[r2SCAN] ZnGeP2 (space group Aem2): lattice parameter a = 7.691 angstrom, lattice constant b = 7.699 angstrom, cell parameter along the c axis = 10.78 angstrom, density = 4.160 g/cm3, avg. NN distance r_NN = 2.313 angstrom; vs experiment: ZnGeP2 (chalcopyrite, I-42d): density 4.17 g/cm³
[HISS] monoclinic C4H10Cl2N10Zn (space group C2/c), at a pressure of 4 GPa: calculated min. direct gap = 6.378 eV
[PBEsol] monoclinic BiTeS (space group C2/m), +1% biaxial strain parallel to (001): lattice parameter a = 14.98 angstrom, lattice constant b = 4.309 angstrom, cell parameter along the c axis = 5.650 angstrom, density = 6.743 g/cm3, avg. NN distance r_NN = 2.735 angstrom, shortest bond length from S to its first coordination sphere = 2.655 angstrom
[PBEsol] orthorhombic Cd4SeS3 (space group Cmmm): formation energy from the elements = -0.51 eV/atom
[r2SCAN] monoclinic Ge3Si3N8 (space group C2), at the lattice parameters of Sn3Si3N8 (remark: doubtful): harmonic average of the effective mass of holes over crystal directions = 1.460 mₑ
[PBEsol+DMFT] trigonal Sr2LaFe3O9 (space group P-3m1), -1% biaxial strain parallel to (0001): calculated E_gap = 0.00 eV
[LDA] MgCdO2 (space group P4/mmm): calculated E_gap = 0.30 eV
[r2SCAN] PuOs2Si2 (space group I4/mmm): V/N = 17.0 Å³/atom
[PET-OMat-S+D3(BJ) (machine-learned potential)] cubic KSrHgSb (space group P-43m): aggregate compressional wave velocity V_P = 3.015 km s⁻¹, aggregate shear-wave velocity V_S = 1.877 km s⁻¹, Debye temperature derived from elastic moduli = 192.7 K
[r2SCAN] tetragonal Hg2PoTe (space group P4/mmm), +3% [110] uniaxial strain: mean ε_trans = -0.753 %
[TM] cubic WO2 (tungsten dioxide) (space group Fm-3m): mean Fermi velocity ⟨v_F⟩ = 2.006 10⁵ m/s
[LDA] NiAgAl2 (space group Imm2): V/N = 13.7 Å³/atom
[PBEsol] orthorhombic Ce2YMn4Sn4 (space group Immm): density = 7.697 g/cm3, avg. NN distance r_NN = 2.766 angstrom, lattice parameter a = 4.498 angstrom, lattice constant b = 7.077 angstrom, cell parameter along the c axis = 14.41 angstrom, mean Ce-site bond distance (CN = 17) = 3.394 angstrom
[rev-vdW-DF2] tetragonal Ir3Cu5 (space group P4mm) (remark: doubtful: it includes the strain energy of another functional's geometry): formation energy from the elements = 0.15 eV/atom
[SCAN+rVV10] tetragonal WFeNi6 (space group P4/mmm), at a pressure of 10 GPa: N(E) within ~0.2 eV of E_F = 0.897 states/eV per atom, spin polarization around the Fermi energy = -16.80 %, largest atomic spin magnetic moment = 3.224 μ_B
[PBEsol] trigonal Ca2In6Cd (space group P-3m1): bulk modulus K = 45 GPa
[PBEsol] monoclinic AgHg2InSe2S2 (space group Cm): ΔE relative to the Fmm2 configuration = -1.667 meV atom⁻¹
[WC] YLuCr2O8 (space group I-4m2), no spin (remark: doubtful: it includes the strain energy of another functional's geometry): E − E(FM start) = 176.2 meV per Cr atom
[PBEsol+DMFT] hexagonal CrIr3 (space group P63/mmc), +2.25% [0001] uniaxial strain: calculated E_gap = 0.00 eV
[HSE06] monoclinic Li2TaO3 (space group C2/m), ordered, space group Imm2: N(E) within ~0.4 eV of E_F = 0.133 states/eV per atom
[r2SCAN] rhombohedral MnBi2FeO6 (space group R-3): magnetic moment = 0.71 μB per atom
[vdW-DF2] orthorhombic Cs2PdF3Cl (space group Amm2): calculated min. direct gap = 1.484 eV
[r2SCAN+rVV10] triclinic SnC2N2Se2 (space group P-1), at the lattice parameters of SnC2N2S2 (remark: doubtful): conduction-band effective mass = 1.26 mₑ
[LAK] HfNb2MoC4 (space group C2/m), +0.75% uniaxial strain along [001]: N(E) within ~0.2 eV of E_F = 0.400 states/eV per atom